Simulation summary

- trigonal Rb₃Cs₃Cd₆AsP₅ [P31m], uniaxially strained by -2.25% along [1-100], zero transverse strain: revPBE0 calculated E_gap 1.54 eV
- HfSnSe2Te2 [Pm], -3% biaxial strain in the (001) plane: LDA calculated E_gap 0.00 eV
- tetragonal AgHg₂AlSe₄ [I-42m]: OFR2 calculated E_gap 0.16 eV
- CaMg2Ag4 [I4/mmm], on the lattice of BaMg2Ag4: PBEsol+U+SOC calculated E_gap 0.00 eV
- Mg5BeNiS8 [Immm]: r2SCAN+rVV10 calculated E_gap 0.42 eV
- AgSbH6 [I4/mmm]: MS2 calculated E_gap 0.00 eV
- monoclinic C₂HgN₂Se₂ [P2₁/c], uniaxial strain ∥ [010]: -1%: HSE06+D3 calculated E_gap 3.28 eV
- trigonal Cu₂AuTe₆ [P-31m], keeping the Pd₂AuTe₆ lattice: HISS+SOC calculated E_gap 0.00 eV